| Compound | Symmetry | Case | Functional | Result |
|---|---|---|---|---|
| Ca2Mn2Ni15 | R-3m | - | r2SCAN meta-GGA | bulk modulus 144 GPa |
| BaLu2O4 | No. 62 | V_{O} center | the study of a defect (r2SCAN, against HSE06's band edges) | defect's formation energy in mid-gap, under the growth that favours it -0.99 eV |
| Ca3MgV12O32 | C2/m | - | HSE06 hybrid DFT | volume 13 Å³ per atom |
| CaVO2 | No. 166 | - | r2SCAN meta-GGA | computed least direct gap 1.98 eV |